{"compound": "Mo₄Ni₃", "space_group": "Cmmm", "method": "DFT-PBEsol", "remark": "doubtful: the cells may be in different spin or electronic states, so their differences needn't come from the stated change", "density of states within about 0.4 eV of the Fermi energy [states/eV per atom]": 1.122}
{"compound": "Pt₃Se₄", "space_group": "R3̄m", "system": "phosphorus atom occupying a selenium lattice site (PSe) (site 2 of 2), site fraction 1/16", "method": "r²SCAN+rVV10", "density of states within about 0.4 eV of the Fermi energy [states/eV per atom]": 0.295}
{"compound": "SrAuZnSi₂", "space_group": "I4̄m2", "system": "neutral missing strontium atom (VSr), 25-site supercell", "method": "DFT-HSE06", "density of states within about 0.4 eV of the Fermi energy [states/eV per atom]": 0.237}
{"compound": "Hf₄Ti₃N₇", "space_group": "R3m", "system": "carbon atom occupying a nitrogen lattice site (CN) (site 5 of 7), x_C = 14.3%", "method": "DFT (LDA)", "density of states within about 0.4 eV of the Fermi energy [states/eV per atom]": 0.329}
{"compound": "Li₂IrI₆", "space_group": "P3̄1m", "method": "rVV10", "density of states within about 0.4 eV of the Fermi energy [states/eV per atom]": 0.733, "single-crystal elastic constant C11 [GPa]": 35.40, "single-crystal elastic constant C12 [GPa]": 15.79, "single-crystal elastic constant C13 [GPa]": 10.06, "single-crystal elastic constant C33 [GPa]": 29.31, "single-crystal elastic constant C44 [GPa]": 1.15}
{"compound": "TaTiV₂Si₂", "space_group": "P4mm", "method": "DFT-PBEsol", "density of states within about 0.4 eV of the Fermi energy [states/eV per atom]": 0.506}
{"compound": "Sr₃LiIn₂", "space_group": "P2/m", "method": "DFT-r2SCAN", "density of states within about 0.4 eV of the Fermi energy [states/eV per atom]": 0.689, "isotropic shear modulus μ (Hill approximation) [GPa]": 15.27, "aggregate Young's modulus Y (VRH) [GPa]": 37.80, "Poisson's ratio (Voigt–Reuss–Hill average)": 0.238, "isotropic aggregate V_P [km/s]": 3.324, "transverse elastic wave velocity in the polycrystal [km/s]": 1.950}
{"compound": "IrNi₂Sb₆", "space_group": "P3̄1m", "system": "platinum atom occupying a nickel lattice site (PtNi), site fraction 1/6", "method": "SCAN", "density of states within about 0.4 eV of the Fermi energy [states/eV per atom]": 0.328}
{"compound": "CoNi₇Ge₄", "space_group": "Pm", "system": "silver atom occupying a nickel lattice site (AgNi) (site 2 of 7), site fraction 1/14", "method": "AM05", "density of states within about 0.4 eV of the Fermi energy [states/eV per atom]": 0.514}
{"compound": "Sc₇CBr₁₂", "space_group": "R3", "system": "sulfur atom occupying a bromine lattice site (SBr) (site 3 of 4), site fraction 1/24", "method": "DFT-PBEsol", "density of states within about 0.4 eV of the Fermi energy [states/eV per atom]": 0.427}
{"compound": "AgAuSn", "space_group": "F4̄3m", "method": "AM05", "density of states within about 0.4 eV of the Fermi energy [states/eV per atom]": 0.382}
{"compound": "La4RuCu3", "space_group": "Pmm2", "method": "vdW-DF-cx", "density of states within about 0.4 eV of the Fermi energy [states/eV per atom]": 0.867}
{"compound": "ScHfAl₄", "space_group": "F4̄3m", "system": "neutral missing hafnium atom (VHf), 48-site supercell", "method": "DFT-PBEsol", "density of states within about 0.4 eV of the Fermi energy [states/eV per atom]": 0.452}
{"compound": "Ir₄Pt₄CuNi₅", "space_group": "P1̄", "method": "DFT-r2SCAN", "density of states within about 0.4 eV of the Fermi energy [states/eV per atom]": 1.061, "spin polarisation of the electronic states near the Fermi level [%]": -23.64, "maximum local spin moment [μ_B]": 1.022, "ΔH_mix relative to Ir₂Pt₂Cu₃ (C2/m) and Ir₂Pt₂Ni₃ (C2/m) [meV atom⁻¹]": 4.708}
{"compound": "TiV2Sn", "space_group": "P42/mmc", "system": "Nb substituting for Ti, 25% Nb", "method": "r²SCAN+SOC", "remark": "doubtful: the cells may differ in a second way, such as a distortion that only some of them made, so their differences needn't come from the stated change", "density of states within about 0.4 eV of the Fermi energy [states/eV per atom]": 1.251}
{"compound": "triclinic CuWO4", "space_group": "P-1", "system": "In substituting for W, 1 in 4", "method": "DFT-PBEsol", "remark": "not the ground state", "density of states within about 0.4 eV of the Fermi energy [states/eV per atom]": 0.310, "spin polarisation of the electronic states near the Fermi level [%]": -22.21, "net μ_spin per cell [μ_B]": 1.059, "maximum local spin moment [μ_B]": 0.795}
{"compound": "Ca3Au2Zn9", "space_group": "C2/m", "method": "DFT-r2SCAN", "density of states within about 0.4 eV of the Fermi energy [states/eV per atom]": 0.368}
{"compound": "Ta₃V₇Ge₆", "space_group": "P6̄2m", "method": "AM05", "density of states within about 0.4 eV of the Fermi energy [states/eV per atom]": 0.736}
{"compound": "G-phase Ti₆Co₇Al₁₆", "system": "copper atom occupying a cobalt lattice site (CuCo) (site 1 of 2), site fraction 1/7", "method": "HLE17", "density of states within about 0.4 eV of the Fermi energy [states/eV per atom]": 0.609}
{"compound": "Ca₃YHf₂As₆", "space_group": "C2/m", "system": "neutral missing arsenic atom (VAs) (site 2 of 2), 36-site supercell", "method": "DFT-PBEsol", "density of states within about 0.4 eV of the Fermi energy [states/eV per atom]": 0.203}
{"compound": "CaMg₂Y₃", "space_group": "P4/mmm", "method": "DFT-r2SCAN", "density of states within about 0.4 eV of the Fermi energy [states/eV per atom]": 1.077}
{"compound": "MgSc₂Sn", "space_group": "P4/mmm", "system": "neutral missing magnesium atom (VMg), 32-site supercell", "method": "DFT-PBEsol", "density of states within about 0.4 eV of the Fermi energy [states/eV per atom]": 0.969}
{"compound": "Cu₆CrO₈", "space_group": "Fm3̄m", "method": "DFT-r2SCAN", "remark": "doubtful: the cells may be in different spin or electronic states, so their differences needn't come from the stated change", "density of states within about 0.4 eV of the Fermi energy [states/eV per atom]": 0.379, "spin polarisation of the electronic states near the Fermi level [%]": 1.21, "maximum local spin moment [μ_B]": 2.488}
{"compound": "La2Zn3Ge", "space_group": "Pmm2", "system": "Cd substituting for Zn (next to 2 Ge and 1 Zn), 1 in 12", "method": "HSEsol", "density of states within about 0.4 eV of the Fermi energy [states/eV per atom]": 0.629}